Compound  Space group  Case  Functional  Remark  Phonon frequency at the scattering resonance [THz]
3C-SiC  #216  substitutional La impurity at the Si site, neutral, 1 unpaired electron  r2SCAN + T-matrix  not checked against measurements; leaves out scattering by the defect's spin or reorientation  2.4